DFT results

[transition-state theory on ωB97M(2)//PBE0-D3(BJ)] gas-phase reaction Ta(iPr)Cl4 → TaHCl4 + propene (remark: not checked against measurements; the saddle lies below the separated products): log10(k∞/s⁻¹) at 200 °C = 1.6, log10(k∞/s⁻¹) at 300 °C = 3.6, log10(k∞/s⁻¹) at 400 °C = 4.9
[HISS] interstitial O in amorphous In-Zn oxide (In:Zn = 5:1), at a site where it rests at charge 0 as a peroxide ion, with O bonded to In at 2.19 Å, In at 2.20 Å, In at 2.64 Å, and O bonded to In at 2.13 Å, In at 2.29 Å (remark: a learned potential made the glass; not checked against measurements, and a related check on crystals missed; one site in one model; includes a lasting rearrangement of the glass): (0/2-) transition level below the conduction band = 0.66 eV, (0/2-) transition level above the valence band = 2.14 eV
[HSE06 on r²SCAN geometries] amorphous In-Ga-O with In:Ga = 1:1, O atom (bonded to 4 In; 3.56 Å from the defect) at an O vacancy (charge +2; the missing O was bonded to 2 In and 1 Ga; nearest metals In at 2.1 Å, In at 2.4 Å, Ga at 2.6 Å, Ga at 3.6 Å and In at 3.7 Å) (remark: such values missed their lab check; a learned potential made the glass; includes a lasting rearrangement of the glass): ¹⁷O QCC (C_Q) = -3.15 MHz
[DFT-PBEsol] Ta (space group Im3̄m), random distribution of interstitial boron, defect-to-lattice-site ratio 3.0:100: electronic density of states at the Fermi energy, N(EF) = 1.2 states/(eV atom)
[DFT-PBEsol] Σ21 (4-21)[11-2] symmetric tilt grain boundary in CsCl-type RhAl (remark: not checked against measurements): EGB = 1.650 J m⁻²
[rev-vdW-DF2] CH₃I adsorbed on the W(110) surface: ΔZPE_ads = 0 eV, net Bader charge of the adsorbate = -0.05 e, adsorption-induced work function change at a coverage of one adsorbate per 1.14 nm² = -0.78 eV, highest adsorbate normal-mode frequency (harmonic approximation) = 3104 cm-1
[HISS] fluorine substituting for oxygen in amorphous InGaZnO₄, O site originally coordinated by Ga (1.91 Å) and three In (2.14, 2.26 and 2.33 Å) (remark: a learned potential made the glass; not checked against measurements; one site in one model): reaction energy ΔE for V_O (charge 0) + ½F₂ → filled site (charge +1) with EF at the conduction band minimum (negative if favourable) = -5.25 eV, reaction energy ΔE for V_O (charge +2) + ½F₂ → filled site (charge +1) with EF at the conduction band minimum (negative if favourable) = -5.61 eV
[BEEF-vdW on rescaled rev-vdW-DF2 geometries] outward migration of hydrogen at the Co/Si-terminated (100) surface of CoSi, H_sub → H_ads at 1.3 atoms nm⁻², minimum-energy sites, subsurface site taken within the first 2.15 Å (remark: not checked against measurements): overall activation barrier Ea (not ZPE-corrected) = 0.13 eV
[detailed balance with unit sticking on r²SCAN+rVV10//rev-vdW-DF2] SiH(CH3)3 adsorbed on Ni(111) (remark: the same calculation in rev-vdW-DF2 missed its lab check on binding energies): log10 of the desorption rate constant in s⁻¹ at 200 °C = 10.3, log10 of the desorption rate constant in s⁻¹ at 300 °C = 11.0, log10 of the desorption rate constant in s⁻¹ at 400 °C = 11.6
[ωB97M-V/SMD//B3LYP-D4] aqueous cleavage of the Ti-N bond of Ti(OOH)(OH)2-NHTi(OH)3 (a cluster model of titanium nitride in peroxide) by H2O2 (keeping its O-O bond), +3 explicit H₂O, c(etchant) = 1 mol/L, metal first coordinates the entering group, alternative to the most favorable path found (remark: this method missed its lab check; the metal has fewer neighbors than in many solids, so may react far more easily than its film; the metal may hold too few waters; ωB97M-V's barriers on metals are below measured ones; forms with a further bridge, which can be much lower, were left out): largest free energy barrier at 25 °C measured from the reactants or any preceding minimum = 55.1 kJ mol⁻¹
[B3LYP-D4/C-PCM] third transition state in the aqueous oxidation of the Ge-Si bond of Ge(SiH3)(OH)2-SiH3 (a cluster model of SiGe) by H2O2 with F⁻, 3 further explicit waters, etchant at 1 mol/L, its parts already together, multistep oxidation; at this point: Si-F breaks: d(Ge–Si) for the bond to the leaving group = 5.916 Å, imaginary-mode frequency νi (magnitude) = 100 cm-1
[DD-RSH-CAM] HfO₂ (space group Pca2₁), Ta replacing Hf: nearest-neighbour distance dNN of Ta (neighbour: O), charge -3 = 2.03 Å, distance of the Ta atom from the lattice site, charge -3 = 0.72 Å, nearest-neighbour distance dNN of Ta (neighbour: O), charge -5 = 2.08 Å, distance of the Ta atom from the lattice site, charge -5 = 0.67 Å
[DFT-r2SCAN] amorphous In-Zn oxide (In:Zn = 1:1), Zn atom (bonded to 4 O at 1.96 to 2.06 Å), defect-free, quenched sample 4 (remark: such values missed their lab check; a learned potential made the glass): C_Q (e²qQ/h) of ⁶⁷Zn = 34.6 MHz, EFG tensor asymmetry = 0.33
[B2GP-PLYP-D3(BJ)//ωB97X-D3(BJ)] electron-impact fragmentation of RuH₂Cl gas into a rearranged RuH₂⁺ cation and the atomic anion Cl⁻ (remark: not checked against measurements; a species has a lower, rearranged form): thermochemical onset at 0 K = 7.24 eV
[rev-vdW-DF2] dissociation of adsorbed HI into H* and I* on Mo(110) at an I precoverage of 6.2 nm⁻², in-plane cell area 1.12 nm² (remark: this method missed its lab check on clean surfaces' barriers; any barrier to entering the layer is left out): saddle-point energy with respect to the gaseous reactant = -0.20 eV
[harmonic transition-state theory on optB88-vdW//rev-vdW-DF2] cleavage of chlorine from surface-bound SiCl₃OCH₃, with SiCl₂OCH₃ and Cl both staying adsorbed, on NbSi₂(101̄2) terminated by silicon (remark: the same calculation in rev-vdW-DF2 missed its lab check on barriers; DFT didn't follow the whole path): decadic logarithm of the forward rate coefficient in s⁻¹ at 200 °C = 5.7, decadic logarithm of the forward rate coefficient in s⁻¹ at 300 °C = 6.6, decadic logarithm of the forward rate coefficient in s⁻¹ at 400 °C = 7.3, log10 of the reverse rate constant in s⁻¹ at 300 °C, per site at unit coverages = -4.0, reactive sticking coefficient at 300 °C (log10) = -5.2
[rev-vdW-DF2] single Re adatom on a free-standing pristine 1H-NbS₂ monolayer, at its adsorption site: Hirshfeld spin moment of Re = 0.00 Bohr magnetons, total magnetisation = 0 Bohr magnetons
[DFT-HSE06] an adatom of Au on free-standing monolayer 2H-WS2 (remark: such values missed their lab check): (+/0) donor level above the valence band = 0.50 eV, (+/0) donor level below the conduction band = 1.86 eV, (+1/0) charge transition level relative to the vacuum level = -5.61 eV
[rev-vdW-DF2] adlayer of NiCp on Si-terminated NiSi2(111), in-plane cell area 1.54 nm² (remark: the surface itself rearranges; at best metastable in rev-vdW-DF2): work function Φ at 5.2 nm⁻² = 4.60 eV, average net Bader charge on each adsorbate at 5.2 nm^-2 = -0.42 e
[DFT-r2SCAN] Al(N)3 dangling-bond defect near the interfaces of Si₃N₄ with the polar faces of Al₀.₂₅Ga₀.₇₅N, 0.7 Å into the Al0.25Ga0.75N from interface 1, the metal face, (0001), of Al0.25Ga0.75N against Si3N4, total charge +1, reaction: Al-H + H on an anion → bare Al + H2 (remark: one path at one site in one model; not checked against measurements): energy barrier from the initial state to the transition state = 1.09 eV, backward barrier = 0.20 eV, reaction energy, ΔE = 0.89 eV
[LAK on r²SCAN geometries] amorphous In-Ga-Zn oxide (In:Ga:Zn = 3:1:2), Zn atom (bonded to 4 O; 3.79 Å from the defect) at an O vacancy holding one H (charge +1; as H on metal; the missing O was bonded to 2 In, 1 Ga and 1 Zn; nearest metals Zn at 1.8 Å, In at 2.0 Å, In at 2.1 Å, Ga at 2.8 Å and Ga at 3.5 Å) (remark: such values missed their lab check; a learned potential made the glass): C_Q (e²qQ/h) of ⁶⁷Zn = -18.8 MHz
[DFT-HSE06] Zn and W co-doped wurtzite AlN (6.25% and 2.08% of cation sites, respectively), zero stress, single Al₄₄Zn₃WN₄₈ SQS, monodomain state (remark: not checked against measurements): piezoelectric constant e33 = 1.53 C/m2, piezoelectric constant e31 = -0.60 C/m2, piezoelectric constant e15 = -0.30 C/m2, clamped-film piezoelectric coefficient e31,f = -1.08 C/m2
[r²SCAN + T-matrix and Boltzmann transport] bixbyite In₂O₃, Au replacing In, 1 × 10²⁰ cm⁻³ defects in the +2 charge state on S₆ indium sites, relaxation time approximation at 300 K, excluding phonon scattering by free carriers (remark: this method missed its lab check on dopants that give free carriers; the defect's scattering is probably a little low): upper cutoff frequency for 50% of the cumulative phonon thermal conductivity = 1.5 THz, MFP below which phonons contribute 50% of the lattice thermal conductivity = 120 nm
[rev-vdW-DF2] H₂O on Si-terminated Mo₃Si(110): ΔZPE_ads = 0.09 eV, net Bader charge of the adsorbate = 0.00 e, adsorption-induced work function change at a coverage of one adsorbate per 1.35 nm² = -0.36 eV, highest adsorbate normal-mode frequency (harmonic approximation) = 3634 cm-1